Computed values

- Mg4Pd3In (P4/mmm), +2.4% uniaxial strain along [001], other dimensions held: PBEsol (remark: doubtful) E_strain 2.474 meV/atom
- tetragonal Co2RhMgC (P4/mmm), +1.5% biaxial strain in the (001) plane: SevenNet-0 (machine-learned potential) E_strain 5.000 meV/atom, average in-plane stress (σxx + σyy)/2 (tensile > 0) 4.392 GPa